DFT results

| Compound | Case | Method | QTAIM charge of the reacting C atom at the transition state [e] | QTAIM charge of the reacting H atom at the transition state [e] |
|---|---|---|---|---|
| clean W(110) | reaction Mo(PhEt)2 → C16H19Mo* + H* (by C-H scission; Mo(PhEt)2 = bis(ethylbenzene)molybdenum) at a full inhibitor layer of aniline (bound by aniline → C6H6N* + ½ H2; 2.7 per nm²), 1.48 nm² periodic slab model | r2SCAN+rVV10 | -0.20 | -0.13 |